crystal & case & method & remark & result \\
\hline
gas-phase ligand exchange NiH(tmeda)Cl + SiH4 → NiH2(tmeda) + SiH3Cl & tmeda: tetramethylethylenediamine & r²SCAN-D4//ωB97X-D3(BJ) & not checked against measurements; a ground state's spin is unsure & activation enthalpy at 298 K (from separated reactants, singlet path) 46.3 kJ/mol \\
bimolecular gas-phase exchange RuHCl$_3$ + SiH$_4$ → RuH$_2$Cl$_2$ + SiH$_3$Cl & - & r²SCAN-D4//ωB97X-D3(BJ) & not checked against measurements; a ground state's spin is unsure; spin-contaminated & activation enthalpy at 298 K (from separated reactants, singlet path) -10.6 kJ/mol \\
metathesis reaction RuF5(g) + SiH3N(CH3)2(g) → Ru(N(CH3)2)F4(g) + SiH3F(g) & - & ωB97M-V//ωB97X-D3(BJ) & not checked against measurements & activation enthalpy at 298 K (from separated reactants, quartet path) -168.2 kJ/mol \\
vapor-phase oxidative addition (OA) step RuCl2(CO)2 + SiH2Cl2 → Ru(SiH2Cl)Cl3(CO)2 & - & PBE0-D3(BJ)//ωB97X-D3(BJ) (ωB97X-V for some structures) & the same calculation in ωB97M-V missed its lab check on activation energies; the saddle lies below the product; a lower saddle may exist & activation enthalpy at 298 K (from separated reactants, triplet path) 145.2 kJ/mol \\
gas-phase silylation reaction SnCl$_2$ + Si$_2$Cl$_6$ → Sn(SiCl$_3$)Cl + SiCl$_4$ & - & PW6B95-D3(BJ)//ωB97X-D3(BJ) & not checked against measurements & activation enthalpy at 298 K (from separated reactants, singlet path) 108.1 kJ/mol \\
gas-phase ligand exchange NiH(tmeda)Cl + BH3 → NiH2(tmeda) + BH2Cl & tmeda: tetramethylethylenediamine & ωB97M-V//ωB97X-D3(BJ) & not checked against measurements; the saddle lies below the separated products; a ground state's spin is unsure & activation enthalpy at 298 K (from separated reactants, singlet path) 14.2 kJ/mol \\
gas-phase conversion of NbF$_2$I$_3$ to NbFI$_4$ via protonolysis by HI with release of HF & - & ωB97M-V//ωB97X-D3(BJ) & this method missed its lab check on activation energies & activation enthalpy at 298 K (from separated reactants, singlet path) 62.8 kJ/mol \\
the gas-phase protolysis WOFI3 + HI → WOI4 + HF & - & PBE0-D3(BJ)//ωB97X-D3(BJ) & the same calculation in ωB97M-V missed its lab check on activation energies & activation enthalpy at 298 K (from separated reactants, singlet path) 40.5 kJ/mol \\
the gas-phase oxygen transfer Ir(EtCp)(CO) + N2O → IrO(EtCp)(CO) + N2 & - & r²SCAN-D4//ωB97X-D3(BJ) & the same calculation in ωB97M-V missed its lab check on activation energies; strong spin-orbit coupling is left out; a far lower saddle may exist & activation enthalpy at 298 K (from separated reactants, triplet path) 41.1 kJ/mol \\
the gas-phase protolysis Ni(CH2CHCH2)Cp + HBr → NiCpBr + CH3CHCH2 & - & PBE0-D3(BJ)//ωB97X-D3(BJ) & the same calculation in ωB97M-V missed its lab check on activation energies & activation enthalpy at 298 K (from separated reactants, singlet path) 44.2 kJ/mol \\
vapor-phase conversion of Mo(CH$_2$CHCHCH$_2$)$_2$ into Mo(CH$_2$CHCHCH$_2$)$_2$(SiH$_3$)$_2$ via Si$_2$H$_6$ oxidative addition & - & PBE0-D3(BJ)//ωB97X-D3(BJ) & the same calculation in ωB97M-V missed its lab check on activation energies & activation enthalpy at 298 K (from separated reactants, triplet path) 13.6 kJ/mol \\
gas-phase reaction MoCp2 + Si(OH)(OSiH3)3 → MoH(OSi(OSiH3)3)Cp2 & second reactant: a molecular model of a lone silanol; surface modeled: silica & PW6B95-D3(BJ)//ωB97X-D3(BJ) & not checked against measurements & activation enthalpy at 298 K (from separated reactants, singlet path) 3.1 kJ/mol \\
gas-phase conversion of Si(OCH$_3$)$_4$ to CH$_3$OSi(OCH$_3$)(PH$_2$)OCH$_3$ via protonolysis by PH$_3$ with release of CH$_3$OH & - & PBE0-D3(BJ)//ωB97X-D3(BJ) & the same calculation in ωB97M-V missed its lab check on activation energies & activation enthalpy at 298 K (from separated reactants, singlet path) 191.3 kJ/mol \\
gas-phase conversion of RhF$_6$ to Rh(CH$_3$CH$_2$O)F$_5$ via protonolysis by CH$_3$CH$_2$OH with release of HF & - & r²SCAN-D4//ωB97X-D3(BJ) & the same calculation in ωB97M-V missed its lab check on activation energies & activation enthalpy at 298 K (from separated reactants, quartet path) 26.8 kJ/mol \\
the gas-phase abstraction Zr(N(CH3)2)4 + H → Zr(CH3NCH2)(N(CH3)2)3 + H2 & - & PBE0-D3(BJ)//ωB97X-D3(BJ) & the same calculation in ωB97M-V missed its lab check on activation energies & activation enthalpy at 298 K (from separated reactants, doublet path) -5.2 kJ/mol \\
the gas-phase ligand exchange TiI4 + GeH4 → TiHI3 + GeH3I & - & ωB97M-V//ωB97X-D3(BJ) & not checked against measurements & activation enthalpy at 298 K (from separated reactants, singlet path) 125.8 kJ/mol \\